Calculated properties

With r²SCAN on r²SCAN+rVV10 geometries, we obtain for an S atom (in Br2HHfS; bonded to H and Hf; accepting an H bond from O) of the adsorbed product of the step O-HfBr3* + H2S → O-HfBr2(SH)* + HBr (earlier: HfBr4 binds at O-H and loses Br as HBr) on low-cristobalite SiO<sub>2</sub> (101) facet terminated by single silanols at 4.9/nm² (adsorption density 0.61 nm⁻²) (remark: the product may have lower forms) a Bader charge of S (ground state) of -0.52 e, a Bader charge of S (with the core hole, counting its charge) of -0.29 e and an adsorbate's gain of Bader electrons with the core hole (which overstates the charge transfer) of 0.16.
With r²SCAN on r²SCAN+rVV10 geometries, we obtain for an S atom (bonded to 2 Si of the surface) of adsorbed atomic S on clean (100) surface of silicon with p(2×2) ordering of buckled dimers (adsorption density 0.85 nm⁻²) a Bader charge of S (ground state) of -1.22 e, a Bader charge of S (with the core hole, counting its charge) of -0.75 e and an adsorbate's gain of Bader electrons with the core hole (which overstates the charge transfer) of 0.53.